Computed values

Compound, Symmetry, Functional, Result
monoclinic Rb3Pu2ZrSe6, C2/m, r2SCAN+rVV10, average net Bader charge per Rb atom 0.78 e; average net Bader charge per Pu atom 1.65 e; average net Bader charge per Zr atom 1.99 e; average net Bader charge per Se atom -1.27 e
orthorhombic TiNiSi, Pnma, DFT (r2SCAN), average net Bader charge per Ti atom 1.41 e; average net Bader charge per Ni atom -0.71 e; average net Bader charge per Si atom -0.71 e
FeBAs2O6, C2/c, r2SCAN+U+rVV10, average net Bader charge per Fe atom 1.91 e; average net Bader charge per B atom 2.42 e; average net Bader charge per As atom 1.84 e; average net Bader charge per O atom -1.34 e
orthorhombic HfTiC, Pmmn, DFT (r2SCAN), average net Bader charge per Hf atom 0.74 e; average net Bader charge per Ti atom 1.48 e; average net Bader charge per C atom -2.23 e